With r2SCAN on r2SCAN+rVV10 geometries, we obtain for a slab model of the tetragonal HfO2 (110) surface (P42/nmc, free-standing, 3 cation layers) (indexed on a 3.6 × 3.6 × 5.2 Å cell, bare) (remark: not checked against measurements) an E(parent bulk) − E(monoclinic P21/c bulk) of 147.5 meV per cation.
With a collision-limit estimate on CCSD(T)//PBE0-D3(BJ), we obtain for the gas-phase reaction AsFCl2 → AsCl2 + F (remark: not checked against measurements) a log10 of the upper-bound first-order rate constant (s⁻¹) in the high-pressure limit at 200 °C of -30.6, a log10 of the upper-bound first-order rate constant (s⁻¹) in the high-pressure limit at 300 °C of -22.3 and a log10 of the upper-bound first-order rate constant (s⁻¹) in the high-pressure limit at 400 °C of -16.5.
Calculations on Al/Ni-terminated NiAl(110) with one outermost Al atom replaced by Ir with BEEF-vdW on rescaled rev-vdW-DF2 geometries (remark: the same calculation in rev-vdW-DF2 missed its lab check on pure metals) yield a substitution energy E_sub (Ir on the Al site, elemental solid reference states) of 1.55 eV and a segregation energy ΔE_seg referenced to a like site 4.2 Å beneath the surface (negative values favour this site) of 0.19 eV.
Calculations on HF adsorbed on CO-precovered Ru(0001) with 3.9 CO per nm² (1.02 nm² cell) with optB88-vdW//rev-vdW-DF2 (remark: the same calculation in rev-vdW-DF2 missed its lab check on clean surfaces) yield an Ead (negative = bound) of -0.41 eV.